First-principles data

r²SCAN run on CmIr2 (Fd-3m, cubic) finished: mean net Bader charge per curium atom = 1.44 e, avg. Bader charge (Ir) = -0.72 e
r2SCAN+rVV10 run on RbScSnBr6 (P312) finished: avg. Bader charge (Rb) = 0.86 e, avg. Bader charge (Sc) = 1.93 e, avg. Bader charge (Sn) = 1.22 e, avg. Bader charge (Br) = -0.67 e